Calculated properties

Calculations on the dissociation of WF(NH2) into W(NH2) and F in the gas phase with CCSD(T)//ωB97X-D3(BJ) (remark: not checked against measurements; a ground state's spin is unsure) yield a ΔE_diss(0 K) of 5.98 eV.
Calculations on the gas-phase dissociation SiMe2(NMe2) → SiMe(NMe2) + CH3 with PBE0-D3(BJ)//ωB97X-D3(BJ) (remark: not checked against measurements) yield a ΔE_diss(0 K) of 2.16 eV.
With r2SCAN-D4//ωB97X-D3(BJ), we obtain for the gas-phase dissociation SiMe2(OEt) → SiMe2 + OEt (remark: not checked against measurements; a structure keeps a stray imaginary mode) a ΔE_diss(0 K) of 3.83 eV.
Calculations on the dissociation of ZrHCl into ZrH and Cl in the gas phase with ωB97M-V//ωB97X-D3(BJ) (remark: not checked against measurements; a ground state's spin is unsure) yield a ΔE_diss(0 K) of 5.27 eV.
With r2SCAN-D4//ωB97X-D3(BJ), we obtain for the dissociation of SiF(NH3) into Si(NH3) and F in the gas phase (remark: not checked against measurements) a ΔE_diss(0 K) of 5.84 eV.
With ωB97M-V//ωB97X-D3(BJ), we obtain for the gas-phase dissociation In(tBu)2 → In(tBu) + tBu (remark: not checked against measurements) a ΔE_diss(0 K) of 0.72 eV.
Calculations on the gas-phase dissociation Re(NH2) → Re + NH2 with CCSD(T)//ωB97X-D3(BJ) (remark: not checked against measurements) yield a ΔE_diss(0 K) of 2.49 eV.
With B2GP-PLYP-D3(BJ)//ωB97X-D3(BJ), we obtain for the gas-phase dissociation Sn(CH2SiMe3)Cl3 → Sn(CH2SiMe3)Cl2 + Cl (remark: not checked against measurements) a ΔE_diss(0 K) of 3.71 eV.
Calculations on the dissociation of WOCl into WO and Cl in the gas phase with PBE0-D3(BJ)//ωB97X-D3(BJ) (remark: not checked against measurements; a ground state's spin is unsure) yield a ΔE_diss(0 K) of 4.71 eV.
Calculations on the gas-phase dissociation RuCl3Br → RuCl2Br + Cl with CCSD(T)//ωB97X-D3(BJ) (remark: not checked against measurements; some of this molecule's thresholds have a large triples correction; a ground state's spin is unsure) yield a ΔE_diss(0 K) of 2.39 eV.
With CCSD(T)//ωB97X-D3(BJ), we obtain for the gas-phase dissociation TiMeCl → TiMe + Cl (remark: not checked against measurements) a ΔE_diss(0 K) of 5.07 eV.
Calculations on the dissociation of PbF3 into PbF2 and F in the gas phase with PBE0-D3(BJ)//ωB97X-D3(BJ) (remark: not checked against measurements) yield a ΔE_diss(0 K) of 1.47 eV.
With B2GP-PLYP-D3(BJ)//ωB97X-D3(BJ), we obtain for LiI → Li + I (gas phase) (remark: not checked against measurements) a ΔE_diss(0 K) of 3.45 eV.
Calculations on the gas-phase dissociation Ru(PhEt)(dmbd) → Ru(dmbd) + PhEt (PhEt: ethylbenzene, dmbd: 2,3-dimethylbutadiene) with B2GP-PLYP-D3(BJ)//ωB97X-D3(BJ) (remark: not checked against measurements) yield a ΔE_diss(0 K) of 3.60 eV.
With B2GP-PLYP-D3(BJ)//ωB97X-D3(BJ), we obtain for the gas-phase dissociation Zn(iBu) → Zn + iBu (remark: not checked against measurements) a ΔE_diss(0 K) of 0.53 eV.
Calculations on the gas-phase dissociation Mo(EtCp)(CO)2(NO) → Mo(EtCp)(CO)(NO) + CO with PBE0-D3(BJ)//ωB97X-D3(BJ) (remark: not checked against measurements) yield a ΔE_diss(0 K) of 2.33 eV.
With r2SCAN-D4//ωB97X-D3(BJ), we obtain for the gas-phase dissociation ZrMeCl2 → ZrCl2 + CH3 (remark: not checked against measurements) a ΔE_diss(0 K) of 2.98 eV.
Calculations on the gas-phase dissociation BH2(NMe3) → BH(NMe3) + H with B2GP-PLYP-D3(BJ)//ωB97X-D3(BJ) (remark: not checked against measurements; a ground state's spin is unsure) yield a ΔE_diss(0 K) of 4.15 eV.
Calculations on the gas-phase dissociation ZrCpCl → ZrCl + Cp with B2GP-PLYP-D3(BJ)//ωB97X-D3(BJ) (remark: not checked against measurements; a ground state's spin is unsure) yield a ΔE_diss(0 K) of 5.21 eV.
Calculations on the gas-phase dissociation Ga(NMe2) → Ga + NMe2 with r2SCAN-D4//ωB97X-D3(BJ) (remark: not checked against measurements) yield a ΔE_diss(0 K) of 2.98 eV.
Calculations on the gas-phase dissociation InF3(NCMe) → InF2(NCMe) + F (NCMe: acetonitrile) with PBE0-D3(BJ)//ωB97X-D3(BJ) (remark: not checked against measurements) yield a ΔE_diss(0 K) of 4.62 eV.
Calculations on the gas-phase dissociation CFClI → CFI + Cl with B2GP-PLYP-D3(BJ)//ωB97X-D3(BJ) (remark: not checked against measurements) yield a ΔE_diss(0 K) of 2.75 eV.
With CCSD(T)//ωB97X-D3(BJ), we obtain for the dissociation of SiFI2 into SiI2 and F in the gas phase (remark: not checked against measurements) a ΔE_diss(0 K) of 4.68 eV.
Calculations on Mo(O2CH)3 → Mo(O2CH)2 + O2CH (gas phase) with r2SCAN-D4//ωB97X-D3(BJ) (remark: not checked against measurements) yield a ΔE_diss(0 K) of 3.99 eV.